diamond cubic Si in Fd-3m, Sn on Si's site next to interstitial N, charge 0, spin 1/2, about Cs symmetry, nucleus: Si with 1 N at 1.73 Å and 3 Si at 2.29 to 2.65 Å, with the most spin by HSE06 hybrid DFT (remark: sensitive to the k-mesh; the isotropic part lacks core polarization) => isotropic hyperfine constant a(²⁹Si) -188 MHz, anisotropic HF interaction constant b for ²⁹Si (defined by A∥ = a + 2b) -43.2 MHz
3C-SiC in F-43m, vacancy of Si next to interstitial H, 3C polytype, charge 0, spin 3/2, about C3v symmetry, nucleus: Si with 4 C at 1.85 to 1.90 Å, 1.85 Å from the atom with the most spin, mean of 3 alike by r2SCAN on HSE06 geometries (remark: a state with opposed spins is lower; not HSE06's ground state; the isotropic part lacks core polarization) => isotropic hyperfine constant a(²⁹Si) 11.1 MHz, anisotropic HF interaction constant b for ²⁹Si (defined by A∥ = a + 2b) 0.12 MHz
β-Si₃N₄ in P6₃/m, #176, silicon antisite on the nitrogen site complexed with a nitrogen monovacancy, charge -3, spin 1/2, on the N site with 3 Si at a mean 1.74 Å and the N site with 3 Si at a mean 1.74 Å, about C1 symmetry, nucleus: Si with 4 N at 1.69 to 1.75 Å, 5.23 Å from the atom with the most spin by HSE06 hybrid DFT (remark: the isotropic part lacks core polarization) => isotropic hyperfine constant a(²⁹Si) -50.4 MHz, anisotropic HF interaction constant b for ²⁹Si (defined by A∥ = a + 2b) -2.20 MHz